| compound | space group | case | theory | cleaving energy [J m⁻²] |
|---|---|---|---|---|
| Hf3S2SeTe3 | P31m | sheet, 1 layer | rVV10 | 0.4 |
| ordered HfS₁.₅Se₀.₅ | Pm | ultrathin sheet, 3 layers | PET-OMat-S+D3(BJ) (machine-learned potential) | 0.4 |
| AgSeO3 | P21/m | sheet, 2 layers | r²SCAN+D3(BJ) | 0.6 |
| BSe | R3̄m | ultrathin sheet, 1 layer | r²SCAN+D3(BJ) | 0.3 |
| WSTe | R3m | ultrathin sheet, 4 layers | LDA | 0.3 |
| ordered Hf₀.₆Zr₀.₄Se₂ | C2/m | ultrathin sheet, 1 layer | HSE06+D3 | 0.2 |
| Ga₂S₂Te | R3̄m | ultrathin sheet, 1 layer | rVV10 | 0.4 |
| Sn2Ge2S3Se5 | Pm | sheet, 1 layer | rVV10 | 0.4 |
| ZrSnS4 | Cm | sheet, 1 layer | rVV10 | 0.3 |
| HfTaSe | P4/nmm | ultrathin sheet, 2 layers | rVV10 | 0.6 |
| PtSSe | Cm | ultrathin sheet, 2 layers | HSE06+D3 | 0.4 |
| GeBi₂S₄ | R3̄m | ultrathin sheet, 1 layer | rVV10 | 0.4 |